DFT results

compound & symmetry & case & functional & remark & result \\
\hline
α-quartz SiO2 & P3221 & Ge on Si's site next to interstitial O, charge -1, spin 1/2, about C1 symmetry, nucleus: O with 2 Si at 1.60 to 1.61 Å, 2.76 Å from the atom with the most spin & HSE06 hybrid DFT & - & isotropic ¹⁷O hyperfine coupling a -5.04 MHz; axial ¹⁷O hyperfine coupling b (A∥ = a + 2b) -1.48 MHz; quadrupole coupling eQVzz/h of ¹⁷O -5.69 MHz; field-gradient asymmetry η 0.06; net spin on the atom (in its Voronoi cell) 0.008 electrons; net s spin on the atom (in its PAW sphere) 0.001 electrons \\
amorphous Al$_2$O$_3$ surface with an OH density of 7.2 nm⁻² & - & reaction [C5H7O2]* + MoO2Cl2 → Cl* + [C5H7O2]MoO2Cl* at a full inhibitor layer of acetylacetone (enol) (bound by Hacac + OH* → C5H7O2* + H2O; 3.6 per nm²), less one molecule per cell,, 10 Pa gas pressure, 1.11 nm² cell & transition-state theory on HSE06-D3(BJ)//r²SCAN+rVV10 & not checked against measurements; a surface atom is drawn up, over an unknown barrier; from a constrained structure, not a true saddle; one patch of a glass that a learned potential made; the product can fall back, so it assumes a further step that takes 1 s; the slab has a lower form; the top may be a constrained point on the way into the layer; with estimated vibrations & log10 of the net rate per site in s⁻¹, ignoring competing reactions (250 °C) -11.7; log10 of the net rate per site in s⁻¹, ignoring competing reactions (400 °C) -12.1; log10 of the net rate per site in s⁻¹, ignoring competing reactions (550 °C) -12.3 \\
clean anatase TiO$_2$(101) surface & - & ordered monolayer of the thiol C11H22S (R-SH → RS* + H*, R = undec-10-enyl, H* on a surface anion), 2.58 × 10¹⁴ molecules/cm², 1 per cell & rev-vdW-DF2 & not checked against measurements; protons moved, so the layer isn't quite the equation's product & reaction energy per molecule (from the uncoated surface and the gas, negative if favourable) -1.61 eV; reaction energy per area (from the uncoated surface and the gas, negative if favourable) -4.2 eV/nm² \\
an isolated pair of neutral Rb and Re atoms & - & lowest electronic state found & scalar-relativistic r²SCAN & - & energy of the next electron configuration found above the lowest (0.35 Å apart) 0.01 eV; energy of the next electron configuration found above the lowest (0.9 Å apart) 0.66 eV; energy of the next electron configuration found above the lowest (1 Å apart) 0.34 eV; energy of the next electron configuration found above the lowest (1.1 Å apart) 0.93 eV; energy of the next electron configuration found above the lowest (1.2 Å apart) 0.97 eV; energy of the next electron configuration found above the lowest (1.3 Å apart) 0.76 eV \\
amorphous In-Zn-O with In:Zn = 1:5 & - & H atom (of a hydroxyl; nearest O at 0.966 and 2.38 Å; its O has Zn at 1.99 Å (which has 4 O), Zn at 2.04 Å (4 O), Zn at 2.10 Å (5 O)) at interstitial H (charge +1; as a hydroxyl; nearest metals Zn at 2.3 Å, Zn at 2.4 Å, Zn at 2.4 Å, Zn at 2.5 Å and Zn at 2.9 Å) & r2SCAN meta-GGA & such values missed their lab check, which had only other elements; a learned potential made the glass; includes a lasting rearrangement of the glass & quadrupole coupling C_Q of ²H 0.301 MHz; field-gradient asymmetry η 0.01 \\
Al(N(CH$_3$)$_2$)Cl fragment adsorbed on the (110) surface of RhAl terminated by both aluminum and rhodium & - & - & rev-vdW-DF2 & - & shortest bond from adsorbate Al to surface Rh 2.53 Å; shortest bond from adsorbate Al to surface Al 2.70 Å; shortest bond from adsorbate N to surface Al 2.05 Å; Al-N bond length within the adsorbate 1.94 Å; C-N bond length within the adsorbate 1.48 Å; Al-Cl bond length within the adsorbate 2.14 Å \\
an O vacancy holding two H in amorphous In-Ga-Zn oxide (In:Ga:Zn = 1:4:1) & - & - & HSE06 hybrid DFT & a learned potential made the glass; not checked against measurements & standard deviation over sites of the reaction energy per H of filling the vacancy from H2 gas (charge 0 when empty and 0 when filled, Fermi level at the conduction band minimum) 0.24 eV; standard deviation over sites of the reaction energy per H of filling the vacancy from H2 gas (charge +2 when empty and 0 when filled, Fermi level at the conduction band minimum) 0.24 eV \\
amorphous-phase MgAl$_2$O$_4$ & - & reaction Mg-O + H2O → Mg-OH + H-O of one molecule with one Mg-O bond, at one 2.14 Å bond picked for a low product, with the attacked Mg bonded to 5 O, and the leaving O to 2 Al and 2 Mg at angles of 106°, 116° and 130° to the bond & r²SCAN+rVV10 & barely checked against measurements; a learned potential made the glass; other bonds change too; probably about 0.2 eV too low, to judge by coupled cluster on molecules; the search is unsure in glasses with a metal & activation barrier (from the molecule's lowest state beside the bond) 0.45 eV \\
reaction ZrI3* → ZrI2* + I* on Si-terminated ZrSi2(021) (axes c < a < b) & - & - & RPBE//rev-vdW-DF2 & - & activation barrier from the adsorbed reactant 0.46 eV \\
Cl_O in amorphous In-Ga-Zn-O (In:Ga:Zn = 3:1:1) & - & O site, originally CN = 3 with r(O–In) = 2.06, 2.06, 2.17 Å, E$_C$ − E$_F$ = 0, w.r.t. ½Cl$_2$ and ½O$_2$ & r2SCAN meta-GGA & a learned potential made the glass; not checked against measurements; one site in one model & formation energy (charge +1) 0.80 eV \\
beta-gallium sesquioxide & No. 12 & $\mathrm{Fe_{Ga}}$-$\mathrm{H_{i}}$ complex, charge +1, at a 6-fold site of Ga, Cs symmetry, local vibrational mode: the 2nd highest of 3, a bend or wag of H across its bond to O & PBEsol at r²SCAN's lattice & - & harmonic wavenumber 1404 cm-1 \\
H/Ru(0001) (1 ML, fcc hollow) & - & surface Ru atom (bonded to 12 Ru; 2.1 Å below the surface's top heavy atom; one of 16 alike) & RPBE ΔSCF on r²SCAN+rVV10 geometries & - & core-level Ru 3d5/2 binding energy (from the Fermi level, calibrated to one measured line) 280.10 eV; core-level Ru 3d5/2 binding-energy shift (relative to the substrate's own line) 0.10 eV \\
bond-breaking step that turns adsorbed AlH(CH$_3$)Cl into adsorbed Al(CH$_3$)Cl plus hydrogen adatom on Al/Co-terminated CoAl(110) & - & - & RPBE//rev-vdW-DF2 & - & activation barrier from the adsorbed reactant 0.03 eV; energy of the transition state relative to the gas-phase reactant -1.93 eV \\
2H-aluminium nitride & - & $\mathrm{Mn_{i}}$ & r²SCAN with HSE06 band edges & a lower state may be missing; a further charge may be stable; a charge may not be stable & highest stable charge 4 e \\
O substituting for N at the 180° domain wall on (10$\bar{1}$0) in wurtzite AlN & - & IDB* boundary (zigzag), defect carrying charge +1, sheet density of one defect per 93 Å² & r²SCAN on r²SCAN+rVV10 geometries & not checked against measurements; uncorrected for its images' field, which can attract the wall & binding energy to the wall (positive if they attract) 0.135 eV; size of its energy difference between the two domains 0.000 eV \\
InGaZnO$_4$ (amorphous, low density, 4.75 g/cm³) & - & random O atom, pristine & r²SCAN with half a core hole & such values missed their lab check; a learned potential made the glass & scatter (1σ) of the centroid of the O K-edge absorption (over 32 sites) 0.24 eV; centroid of the O K-edge absorption (over 528 to 548 eV, with 1 eV broadening, calibrated to ZnO's measured peak, mean over the 4 sites where it's bonded to 2 Ga and 1 Zn) 538.99 eV; centroid of the O K-edge absorption (over 528 to 548 eV, with 1 eV broadening, calibrated to ZnO's measured peak, mean over the 5 sites where it's bonded to 2 In and 1 Ga) 538.81 eV; centroid of the O K-edge absorption (over 528 to 548 eV, with 1 eV broadening, calibrated to ZnO's measured peak, mean over the 4 sites where it's bonded to 1 In and 2 Ga) 538.93 eV; centroid of the O K-edge absorption (over 528 to 548 eV, with 1 eV broadening, calibrated to ZnO's measured peak, mean over the 8 sites where it's bonded to 1 In, 1 Ga and 1 Zn) 538.93 eV; centroid of the O K-edge absorption (over 528 to 548 eV, with 1 eV broadening, calibrated to ZnO's measured peak, mean over the 3 sites where it's bonded to 1 In and 2 Zn) 538.75 eV \\